Computed values

Calculations on a Si vacancy (charge 0; 4.8 Å into the Si0.75Ge0.25 from the interface; nearest its centre are Si at 2.0 Å, Si at 2.0 Å and Ge at 2.0 Å) in a stack of SiO2 on Si0.75Ge0.25(001) strained to Si with PBEsol on HSE06 geometries (remark: atoms' shifts narrowly missed their lab check; one small model of the interface; the alloy is an ordered stand-in) yield an initial-state Si 2p binding-energy shift caused by the defect (one atom 3.6 Å from the defect's centre) of 0.29 eV, an initial-state Si 2p binding-energy shift caused by the defect (mean over 2 atoms 3.8 Å from the defect's centre) of -0.06 eV, an initial-state Ge 2p binding-energy shift caused by the defect (one atom 3.8 Å from the defect's centre) of -0.12 eV, an initial-state Ge 2p binding-energy shift caused by the defect (one atom 3.9 Å from the defect's centre, the lower in value of 2 sorts there) of -0.14 eV, an initial-state Ge 2p binding-energy shift caused by the defect (mean over 2 atoms 3.9 Å from the defect's centre, the higher in value of 2 sorts there) of -0.01 eV and an initial-state Si 2p binding-energy shift caused by the defect (one atom 3.9 Å from the defect's centre, the lower in value of 2 sorts there) of -0.15 eV.